DFT results

SrTiO3 (perovskite, 8 f.u. cell, 4 Ba in place of Sr), one quasi-random cell, (111) film clamped to the lattice of SrRuO3, space group Cc, pseudocubic axes a ≤ b ≤ c by PBEsol (remark: the same calculation in PBEsol on the r2SCAN+rVV10 structure missed its lab check; for one orientation of the dopants) => optical dielectric constant ε_opt (E ∥ a) 6.21, high-frequency dielectric constant along b 6.21, ε^∞_cc 6.22
rock-salt MgO with 1 B on Mg sites and 1 N on O sites in a 16-formula-unit supercell, lowest arrangement found, stress-free, space group Cm, pseudocubic axes a ≤ b ≤ c by LDA (remark: the same calculation in PBEsol on the r2SCAN+rVV10 structure missed its lab check) => optical dielectric constant ε_opt (E ∥ a) 3.22, high-frequency dielectric constant along b 3.19, ε^∞_cc 3.19
SrTiO3 (perovskite, 8 f.u. cell, 6 Ca in place of Sr, 6 Zr in place of Ti), one quasi-random cell, stress-free, space group P1, pseudocubic axes a ≤ b ≤ c by PBEsol on r2SCAN+rVV10 geometries (remark: this method missed its lab check) => optical dielectric constant ε_opt (E ∥ a) 4.92, high-frequency dielectric constant along b 4.97, ε^∞_cc 4.86